Computed values

(2×1)-reconstructed silicon (100) surface with one fluorine atom bonded to each dimer atom, one impact of a neutral 5 eV Cl atom, impinging normally, impact parameters 1.31 Å (Si, 2.5 Å below the top) and 0.63 Å (Si, 3.9 Å below the top), slab 0 K by RPBE on r2SCAN geometries (remark: not checked against measurements; one trajectory, not a mean) -> lasting ΔE: relaxed slab with Cl and whatever it lost, at rest, minus pristine slab and free Cl -1.29 eV